PET-MAD-S 1.6 (machine-learned potential) gives Mg4SSe2Te in #115 a polycrystalline shear modulus in the Voigt-Reuss-Hill approximation of 17.97 GPa, an E_Hill of 47.76 GPa, an elastic constant C11 of 76.76 GPa, an elastic constant C12 of 24.86 GPa, an elastic constant C13 of 39.71 GPa and an elastic constant C33 of 57.04 GPa.